Simulation summary

[TASK] near-interface C_Si defect in SiO2/4H-SiC(11-20), 6.8 Å into the 4H-SiC from interface 1 (remark: one site in one model; shallow levels aren't counted): stable charge across the gap of 4H-SiC = 0.00 e